AlGa3O6 (P-1), Ag interstitial defect (Ag_i) by a hydrogen-like model (on r²SCAN's band mass) (remark: a hydrogen-like estimate) → donor level below the CBM 0.04 eV
SSe3Zn4 (R3m), Ga interstitial defect (Ga_i) by r²SCAN, against HSE06's band edges → donor level below the CBM 0.21 eV, energy of the defect's acceptor level (E_VBM = 0) 2.26 eV, ionisation energy of the defect's deepest level with respect to the closer band edge 0.67 eV
Be2GeP4Sn (I-4), Co incorporated on the Sn sublattice (Co_Sn) by r²SCAN, against HSE06's band edges → donor level below the CBM 1.46 eV, energy of the defect's acceptor level (E_VBM = 0) 0.59 eV, ionisation energy of the defect's deepest level with respect to the closer band edge 0.62 eV
dolomite-type SrSn(BO3)2 (R-3), interstitial Mn by r²SCAN, against HSE06's band edges → donor level below the CBM 2.68 eV, energy of the defect's acceptor level (E_VBM = 0) 5.53 eV, ionisation energy of the defect's deepest level with respect to the closer band edge 2.68 eV